1. bare W(110), surface W atom (bonded to 10 W, and to O and Cl of the adsorbate; 0.1 Å above the adsorbate-free surface's top heavy atom) beside reacted MoOCl4 (split into Cl2Mo (on W), O (on W) and 2 × Cl (on W)), coverage 0.88 per nm²: PBEsol ΔSCF on r2SCAN+rVV10 geometries (remark: its lab check passed, but had no case like this; other products may be lower) binding energy Eb of the tungsten 4f7/2 level with respect to the Fermi energy after calibration to one experimental line 31.40 eV, binding energy offset of the tungsten 4f7/2 photoemission peak from the substrate's own peak 0.01 eV
2. clean (110) surface of RuAl, W atom (bonded to 6 Cl) of intact adsorbed WCl6, surface coverage 1.00 nm⁻²: PBEsol ΔSCF on r2SCAN+rVV10 geometries (remark: its lab check passed, but had no case like this; its calibration, in a metal, may not carry over; at best metastable, as a reacted form is lower; less sure for a transition metal in a compound) binding energy Eb of the tungsten 4f7/2 level with respect to the Fermi energy after calibration to one experimental line 32.61 eV